SnTiAgS4 (Imma, No. 74), -1% uniaxial deformation along [001] by GGA-PBEsol => V/N 20.6 A^3/atom
Pb2Ge3C (Cm, No. 8) by DFT-LDA => D(E) averaged from about 0.2 eV below to about 0.2 eV above E_F 0.142 states/eV per atom
CoCaNaH6 (F-43m, No. 216) by r²SCAN => electron effective mass m* 0.71 m₀
TaZr2S5Te (Cm, No. 8), under biaxial strain of -0.5% in the (001) plane by r2SCAN+D3(BJ) => V/N 23.1 A^3/atom
KZn2BO3F2 (R32) by GGA-PBEsol => ε_∞ (isotropic average) 2.335, long-wavelength refractive index n_∞ averaged over polarisation directions 1.528, refractive index difference n_e − n_o -0.111, lowest ω_opt(Γ) (< 0 if imaginary) 19.57 cm-1
Fe14AlPb (Cmmm) by HSE (remark: doubtful: the cell isn't fully relaxed) => D(E) averaged from about 0.4 eV below to about 0.4 eV above E_F 0.339 states/eV per atom, spin polarisation of the electronic states near the Fermi level -26.85 %, maximum spin magnetic moment on a single atom 3.194 μ_B
C2H6Hg (P21/c) by DFT-LDA (remark: doubtful) => hole conductivity effective mass (directional harmonic mean) 2.086 m₀
CaNiGa6 (P4/mmm) by PBEsol+DMFT => maximum long-time d-shell magnetic moment in the paramagnetic phase 0.035 μ_B, max. instantaneous d moment 0.958 μ_B, QP mass enhancement 1.031
Pd2UGe2 (I4/mmm, No. 139) by GGA-PBEsol => v_t (polycrystal) 1.950 km s⁻¹, Debye temperature Θ_D from the average sound velocity 251.8 K
Rh2FeHf3 (P4/mmm, No. 123) by r²SCAN => unit-cell parameter a 3.217 Å, unit-cell parameter c 9.657 Å, ρ_calc 13.24 g cm⁻³, mean nearest-neighbor separation 2.759 Å, shortest Rh–neighbor distance in the first coordination shell 2.775 Å, longest Rh bond length in the first coordination shell 3.239 Å
Co2TiTa (P2_1/m, No. 11) by r²SCAN => V/N 13.6 A^3/atom
cadmium(II) selenide (CdSe) (Cmcm, No. 63) by rev-vdW-DF2 => formation energy -0.38 eV per atom; vs experiment: CdSe (P63mc): formation enthalpy -32.6 kcal/mol (300 K)
TaNb2SiGe5 (C2, No. 5) by DFT-LDA (remark: doubtful: it includes the strain energy of another functional's geometry) => formation energy -0.42 eV per atom
GaRbAsH (P6_3mc, No. 186), fixed RbAlAsH cell by r2SCAN+D3(BJ) => theoretical smallest valence-to-conduction band gap at the same k-point 1.398 eV
BiFePb2O6 (Fm-3m, No. 225) by GGA-PBEsol => D(E) averaged from about 0.2 eV below to about 0.2 eV above E_F 0.207 states/eV per atom, spin polarisation of the electronic states near the Fermi level -82.00 %, maximum spin magnetic moment on a single atom 2.353 μ_B
ZnCu2Sc (P4/mmm, No. 123), P4/mmm ordered phase, 67% dissimilar pairs by AM05 (remark: doubtful: it includes the strain energy of another functional's geometry) => total-energy difference E − E(ordered Fm-3m) 187.2 meV atom⁻¹